Simulation summary

In7AlAs8 (R3m, #160), neutral arsenic vacancy (VAs) (site 4 of 8), supercell size: 48 atoms / HSE (remark: doubtful) / net spin moment of the cell: 1 μB
wurtz-kesterite Li2ZnSnS4, gold on the zinc site (AuZn), with 25% gold / DFT-LDA / net spin moment of the cell: 0.997 μB / largest spin moment on one atom: 0.255 μB
Si2SSe3 (Cm), I substituting for Se (site 1 of 3), 1 in 24 / TASK / net spin moment of the cell: 0.995 μB / largest spin moment on one atom: 0.176 μB
M-YTaO4 (C2/c), Sn substituting for Y, 1 in 4 / rMGGAC (remark: doubtful: the moment doesn't fit the electron count, so bands are partly filled on this k-mesh) / net spin moment of the cell: 0.624 μB / largest spin moment on one atom: 0.315 μB
Sn2S3Se (P3m1, #156), arsenic on the sulfur site (AsS) (site 4 of 6), substitution level 1/18 / r²SCAN+D3(BJ) / net spin moment of the cell: 1 μB / largest spin moment on one atom: 0.296 μB
Sn3Si3N8 (C2), Ga substituting for Si (site 2 of 2), 1 in 6 / r²SCAN / net spin moment of the cell: 0.999 μB / largest spin moment on one atom: 0.129 μB
Na3InCl6 (R-3, #148), selenium on the chlorine site (SeCl), substitution level 1/18 / r²SCAN / net spin moment of the cell: 1 μB / largest spin moment on one atom: 0.535 μB
cubic strontium titanium trioxide, molybdenum on the titanium site (MoTi), substitution level 1/8 / r²SCAN (remark: doubtful: the moment doesn't fit the electron count, so bands are partly filled on this k-mesh) / net spin moment of the cell: 1.333 μB / largest spin moment on one atom: 0.643 μB
Ag2WSe4, vanadium on the tungsten site in a sheet, substitution level 1/4 / r²SCAN (remark: doubtful) / net spin moment of the cell: 0.500 μB / largest spin moment on one atom: 0.053 μB
RbLi2YCl6 (R-3, #148), neutral native lithium interstitial (Li_i), supercell size: 40 atoms / WC / net spin moment of the cell: 1 μB / largest spin moment on one atom: 0.203 μB
antifluorite disodium selenide, neutral sodium vacancy (VNa), supercell size: 24 atoms / TASK / net spin moment of the cell: 1 μB / largest spin moment on one atom: 0.094 μB
NaLaSe2 (R-3m, #166), neutral lanthanum vacancy (VLa), supercell size: 52 atoms / vdW-DF-C09 / net spin moment of the cell: 3 μB / largest spin moment on one atom: 0.354 μB
magnesium metavanadate (C2/m, #12), selenium on the vanadium site (Se_V), substitution level 1/6 / LDA+U / net spin moment of the cell: 0.999 μB / largest spin moment on one atom: 0.185 μB
HfTi2Pt4Sb4 (I-42m, #121), niobium on the titanium site (NbTi), substitution level 1/8 / r²SCAN (remark: doubtful: the moment doesn't fit the electron count, so bands are partly filled on this k-mesh) / net spin moment of the cell: 0.748 μB / largest spin moment on one atom: 0.440 μB
K2NaInBr4 (P2/m, #10), neutral sodium vacancy (VNa), supercell size: 32 atoms / r²SCAN+D3(BJ) / net spin moment of the cell: 1 μB / largest spin moment on one atom: 0.096 μB
Bi2Se3O10 (C2/c), P substituting for O (site 4 of 5), 1 in 20 / r²SCAN / net spin moment of the cell: 1 μB / largest spin moment on one atom: 0.483 μB
ScBiO3 (R-3, #148), neutral bismuth vacancy (VBi), supercell size: 30 atoms / LAK (remark: doubtful) / net spin moment of the cell: 1 μB
HgZnC4N4S4 (P1, #1), neutral nitrogen vacancy (VN), supercell size: 28 atoms / r²SCAN / net spin moment of the cell: 1 μB / largest spin moment on one atom: 0.287 μB
Hf3Zr2S9Se (P3m1), neutral S vacancy (site 5 of 9), 45-atom cell / r²SCAN+D3(BJ) (remark: doubtful: the moment doesn't fit the electron count, so bands are partly filled on this k-mesh) / net spin moment of the cell: 1.81 μB / largest spin moment on one atom: 0.306 μB
Sr3GeO5 (I4/mcm, #140), indium on the germanium site (InGe), substitution level 1/4 / GGA-PBEsol / net spin moment of the cell: 1 μB / largest spin moment on one atom: 0.222 μB
YAgHfS4 (Imma), Ta substituting for Hf, 12.5% Ta / r²SCAN+D3(BJ)-ATM / net spin moment of the cell: 1 μB / largest spin moment on one atom: 0.478 μB
post-perovskite magnesium metagermanate, molybdenum on the magnesium site (MoMg), substitution level 1/6 / r²SCAN (remark: doubtful: the moment doesn't fit the electron count, so bands are partly filled on this k-mesh) / net spin moment of the cell: 2.375 μB / largest spin moment on one atom: 1.501 μB
KInBr3 (P-3, #147), calcium on the potassium site (CaK) (9-fold site), substitution level 1/8 / r²SCAN / net spin moment of the cell: 1 μB / largest spin moment on one atom: 0.217 μB
powellite (calcium molybdenum oxide), gallium on the molybdenum site (GaMo), substitution level 1/4 / r²SCAN+rVV10 / net spin moment of the cell: 3 μB / largest spin moment on one atom: 0.582 μB
In2Al3P4Sb (Cm, #8), neutral native phosphorus interstitial (P_i), supercell size: 30 atoms / GGA-PBEsol / net spin moment of the cell: 0.946 μB / largest spin moment on one atom: 0.173 μB
MgTiNb2O8 (C2, #5), germanium on the niobium site (GeNb) (8-fold site), substitution level 1/4 / mBJ / net spin moment of the cell: 1 μB / largest spin moment on one atom: 0.397 μB
Zn2GeSiN4 (I-42m, #121), neutral silicon vacancy (VSi), supercell size: 40 atoms / PBEsol+D3(BJ) / net spin moment of the cell: 4 μB / largest spin moment on one atom: 0.637 μB
HfGe2Si3N8 (R-3m, #166), neutral native nitrogen interstitial (N_i), supercell size: 28 atoms / revTPSS / net spin moment of the cell: 1 μB / largest spin moment on one atom: 0.363 μB
Mg3ZnO4 (P-43m, #215), neutral zinc vacancy (VZn), supercell size: 32 atoms / PBEsol+SOC / net spin moment of the cell: 1.999 μB / largest spin moment on one atom: 0.302 μB / largest orbital moment on one atom, in size: 0.002 μB
Ni3Cu (C2/m), neutral Ni vacancy (next to 4 Cu and 8 Ni), 36-atom cell / r²SCAN (remark: doubtful) / net spin moment of the cell: 16.91 μB
Al6Ge5 (R-3c, #167), chromium on the aluminum site (CrAl), substitution level 1/24 / r²SCAN (remark: doubtful: the moment doesn't fit the electron count, so bands are partly filled on this k-mesh) / net spin moment of the cell: 3.293 μB / largest spin moment on one atom: 3.502 μB
MgY2O4 (Imma, #74), neutral magnesium vacancy (VMg), supercell size: 28 atoms / PBE0 / net spin moment of the cell: 2 μB / largest spin moment on one atom: 0.428 μB